When monoclinic Y13La3O24 (space group No. 5) is calculated with r2SCAN, the upper bound on the polarization switching barrier is 168 meV/atom, the upper bound on the polar well depth is 168 meV/atom, the upper bound on the ideal switching field is 57.6 MV/cm and the energy of the nonpolar reference structure relative to the polar phase is 168 meV/atom.
We ran r2SCAN on orthorhombic CdSeO4 (space group No. 31) and found that its upper bound on the polarization switching barrier is 266 meV/atom, its upper bound on the polar well depth is 266 meV/atom, its upper bound on the ideal switching field is 61.4 MV/cm and its energy of the nonpolar reference structure relative to the polar phase is 266 meV/atom.
When orthorhombic BaSi6ON8 (space group No. 44) is calculated with r2SCAN, the upper bound on the polarization switching barrier is 434 meV/atom, the upper bound on the ideal switching field is 85.9 MV/cm and the energy of the nonpolar reference structure relative to the polar phase is 434 meV/atom.
When K2LiBO3 (space group C2) is calculated with r2SCAN, the upper bound on the polarization switching barrier is 93.0 meV/atom, the upper bound on the polar well depth is 93.0 meV/atom and the energy of the nonpolar reference structure relative to the polar phase is 93.0 meV/atom.
We ran r2SCAN on orthorhombic Ti3O3N2 (space group No. 36) and found that its upper bound on the polarization switching barrier is 108 meV/atom, its upper bound on the polar well depth is 108 meV/atom, its upper bound on the ideal switching field is 36.7 MV/cm and its energy of the nonpolar reference structure relative to the polar phase is 108 meV/atom.
When orthorhombic SnAl4O7 (space group No. 31) is calculated with r2SCAN, the upper bound on the polarization switching barrier is 165 meV/atom, the upper bound on the polar well depth is 154 meV/atom, the upper bound on the ideal switching field is 220 MV/cm and the energy of the nonpolar reference structure relative to the polar phase is 154 meV/atom.
When triclinic Pb2B2O5 (space group No. 1) is calculated with r2SCAN, the upper bound on the polarization switching barrier is 199 meV/atom, the upper bound on the polar well depth is 101 meV/atom, the upper bound on the ideal switching field is 129 MV/cm and the energy of the nonpolar reference structure relative to the polar phase is 101 meV/atom.
We ran r2SCAN on monoclinic Bi14O36Se5 (space group No. 5) and found that its upper bound on the polarization switching barrier is 113 meV/atom, its upper bound on the polar well depth is 113 meV/atom and its energy of the nonpolar reference structure relative to the polar phase is 113 meV/atom.
We ran r2SCAN on monoclinic BiTeO4 (space group No. 9) and found that its upper bound on the polarization switching barrier is 373 meV/atom, its upper bound on the polar well depth is 235 meV/atom, its upper bound on the ideal switching field is 188 MV/cm and its energy of the nonpolar reference structure relative to the polar phase is 235 meV/atom.
When orthorhombic La2O5C (space group No. 40) is calculated with r2SCAN, the upper bound on the polarization switching barrier is 406 meV/atom, the upper bound on the ideal switching field is 197 MV/cm and the energy of the nonpolar reference structure relative to the polar phase is 406 meV/atom.
We ran r2SCAN on hexagonal SrLiPO4 (space group No. 169) and found that its upper bound on the polarization switching barrier is 146 meV/atom, its upper bound on the polar well depth is 35.9 meV/atom, its upper bound on the ideal switching field is 291 MV/cm and its energy of the nonpolar reference structure relative to the polar phase is 35.9 meV/atom.